Within r2SCAN on HSE06 geometries, a pair made of a Si-for-Zr substitution and a Ti-for-Zr substitution (Si_Zr–Ti_Zr) in monoclinic ZrO2 (#14) (charge -1, spin 1/2, about C1 symmetry, nucleus: Zr with 7 O at 2.06 to 2.29 Å, 3.34 Å from the atom with the most spin) (remark: not checked against measurements) is found to have a quadrupole coupling eQVzz/h of ⁹¹Zr of -21.8 MHz.